{"formula": "freestanding HfO2 membrane with (011) faces and 8 cation layers, derived from the polar oIII polymorph (Pca2_1)", "case": "polar axis: c, adsorbed H2O: 5 per face, cell area: 37 Å²", "xc": "LDA on r2SCAN+rVV10 geometries", "remark": "not checked against measurements", "energy of the uncleaved crystal above the bulk monoclinic phase (space group P21/c) [meV per cation]": 48.6}
{"formula": "freestanding ZrO2 membrane with (101) faces and 8 cation layers, derived from the polar oIII polymorph (Pca2_1)", "case": "polar direction c, O → 2 F exchanges at a density of 1 per 37 Å² per surface, face signs follow the as-cut polarization", "xc": "PBEsol on r2SCAN+rVV10 geometries", "remark": "not checked against measurements", "energy of the uncleaved crystal above the bulk monoclinic phase (space group P21/c) [meV per cation]": 52.3}
{"formula": "a free-standing (001) film of 6 cation layers cut from polar orthorhombic (Pca21) Hf0.5Zr0.5O2", "case": "polar axis c, Hf and Zr in alternate planes, with 3 H2O taken up on each face per 26 Å² cell, faces named by its polarization as cut", "xc": "one-shot HSE06 on r2SCAN+rVV10 orbitals and geometries", "remark": "not checked against measurements", "energy of the uncleaved crystal above the bulk monoclinic phase (space group P21/c) [meV per cation]": 66.7}